Computed values

Q: What does ωB97X-D3(BJ) give for the gas-phase protolysis MnCp2 + PH3 → Mn(PH2)Cp + CpH (remark: a ground state's spin is unsure)?
A: The activation entropy at 298 K and 1 bar (from separated reactants, sextet path) is -144.0 J/(mol K) and the zero-point contribution to the activation enthalpy (from separated reactants, sextet path) is -3.4 kJ/mol.

Task: estimate the r2SCAN result for an O atom (bonded to 3 Ga; to 4 Ga without the defect; 3.97 Å from the defect) at an O vacancy holding two H (charge +2; as one H on metal and a hydroxyl; the missing O was bonded to 2 Ga and 1 Zn; nearest metals Ga at 1.7 Å, Zn at 2.0 Å, Ga at 2.5 Å, Zn at 2.9 Å and Ga at 3.1 Å) in amorphous Ga-Zn-O with Ga:Zn = 2:1 (remark: such values missed their lab check; a learned potential made the glass; includes a lasting rearrangement of the glass).
Answer: NQCC C_Q for ¹⁷O 5.51 MHz and η (EFG) 0.34

Q: What does RPBE give for carbon diffusion along the Σ5 (210)[001] symmetric tilt grain boundary in fcc iridium (remark: the same calculation in r2SCAN missed its lab check)?
A: The energy of C in the substitutional position above its ground-state configuration there is 0.38 eV and the energy of the C interstitial relative to the lowest-energy C configuration there is 0.00 eV.

Task: estimate the PBEsol result for the band of the bend of OH bonded to Si (mixed with the Si-O stretch of OH bonded to Si; motion of the slab's own bonds; the 3rd highest in wavenumber of 3 such; one mode per cell) at the reacting site after the step Ta-O-H* + HfCl4 → Ta-O-HfCl3* + HCl (earlier: TaCl5 binds at O-H and loses Cl as HCl, then H2O replaces the grafted group's Cl with OH, releasing HCl (four times)) on low-cristobalite SiO2(101) (single-silanol coverage: 4.9 nm⁻²) (slab model with a cell area of 1.6 nm²) (remark: such values missed their lab check in r2SCAN+rVV10; the product may have lower forms).
Answer: wave number (harmonic) 862 cm⁻¹

Q: What does r2SCAN+rVV10 give for wurtzite ZnO with In on 12.5% of the cation sites and compensating vacancies on 6.25% of the cation sites (stress-free, one quasi-random Zn39In6O48 cell, uniform polarization reversal through the layered hexagonal structure) (remark: not checked against measurements)?
A: The ferroelectric switching barrier is 53.5 meV per formula unit, the energy offset of the reversed-polarization state from the starting state, without dopant migration is 6.8 meV per formula unit and the ferroelectric polarization Ps along c, half of the total reversal 2P_s is 65.8 μC/cm².

Task: estimate the r2SCAN result for As on Ga's site with added H near the interface of Al2O3 on As-terminated In0.5Ga0.5As(001) (5.5 Å into the In0.5Ga0.5As from interface 1, the upper As-terminated (001) face of In0.5Ga0.5As against Al2O3) (remark: one site in one model; shallow levels aren't counted; the passivant doesn't stay bonded at the defect).
Answer: lowest-energy charge state over the entire In0.5Ga0.5As bandgap 1 e

Q: What does r2SCAN give for In on Zn's site next to Li on Zn's site in zinc-blende ZnSe (space group F-43m) (charge 0, Cs symmetry, atom: the defect's Li, with 4 Se as neighbours)?
A: The largest wavenumber from the one-atom partial Hessian (rest of the lattice frozen) is 392 cm⁻¹, the second-highest vibrational wavenumber from the single-atom partial Hessian (all other atoms frozen) is 387 cm⁻¹ and the ν̃_E (softest axis, all other atoms fixed) is 357 cm⁻¹.

Task: estimate the HSE06 result for Hf on Al's site next to a vacancy of O in alpha-Al2O3 (space group R-3c) (charge 0, spin 1/2, about C1 symmetry, nucleus: Al with 5 O at 1.85 to 2.00 Å, 3.15 Å from the atom with the most spin) (remark: the isotropic part lacks core polarization).
Answer: isotropic ²⁷Al HFCC -49.8 MHz and ²⁷Al anisotropic hyperfine constant b (A∥ = a + 2b) -2.29 MHz